Calculated properties

Within HSE06 (relaxed in HSE06), interstitial H in a non-crystalline In-Si-Zn mixed oxide (In:Si:Zn = 3:1:2 by moles of metal) (145-atom sample no. 2, Fermi level at the conduction band minimum, against ½H2) (remark: a learned potential made the glass; not checked against measurements) is found to have a defect formation energy at the lowest-energy site, q = +1 of -0.99 eV and a minimum formation energy across sites in the -1 charge state, excluding non-hydride configurations at -1 of 0.37 eV.
Within DFT (r2SCAN), interstitial H in non-crystalline In-Si oxide of metal ratio In:Si = 5:1 (155-atom sample no. 5, Fermi level at the conduction band minimum, against ½H2) (remark: a learned potential made the glass; not checked against measurements) is found to have a defect formation energy at the lowest-energy site, q = +1 of -1.34 eV, a minimum formation energy across sites in the -1 charge state, excluding non-hydride configurations at -1 of 1.23 eV and a formation energy E_f at the most favorable site for OH with two neighboring trapped electrons at charge -1 of 0.10 eV.
Within HISS, an O vacancy in amorphous In-Ga oxide (In:Ga = 1:2) (180-atom sample no. 6, Fermi level at the conduction band minimum, against ½O2) (remark: a learned potential made the glass; not checked against measurements) is found to have a defect formation energy at the lowest-energy site, q = +2 of 3.35 eV.
interstitial H in amorphous In-Ga-Zn oxide (In:Ga:Zn = 2:2:1) (168-atom sample no. 1, Fermi level at the conduction band minimum, against ½H2) was studied in hybrid DFT (HSE06) (remark: a learned potential made the glass; not checked against measurements), where its defect formation energy at the lowest-energy site, q = +1 equals -1.09 eV and its formation energy E_f at the most favorable site for OH with two neighboring trapped electrons at charge -1 equals 0.48 eV.
Within hybrid DFT (HSE06), interstitial H in a non-crystalline In-Sn-Zn mixed oxide (In:Sn:Zn = 1:1:1 by moles of metal) (mean over samples, Fermi level at the conduction band minimum, against ½H2) (remark: a learned potential made the glass; not checked against measurements) is found to have a defect formation energy at the lowest-energy site, q = +1 of -1.50 eV and a minimum formation energy across sites in the -1 charge state, excluding non-hydride configurations at -1 of 1.01 eV.
Within DD-PBE0, interstitial H in amorphous Ga-Zn oxide (Ga:Zn = 2:1) (168-atom sample no. 2, Fermi level at the conduction band minimum, against ½H2) (remark: a learned potential made the glass; not checked against measurements) is found to have a defect formation energy at the lowest-energy site, q = +1 of 0.00 eV.
Within hybrid DFT (HSE06), interstitial H in amorphous In2O3 (in cells of 150 atoms) (150-atom sample no. 5, Fermi level at the conduction band minimum, against ½H2) (remark: a learned potential made the glass; not checked against measurements) is found to have a defect formation energy at the lowest-energy site, q = +1 of -1.56 eV, a minimum formation energy across sites in the -1 charge state, excluding non-hydride configurations at -1 of 1.57 eV and a formation energy E_f at the most favorable site for OH with two neighboring trapped electrons at charge -1 of 1.20 eV.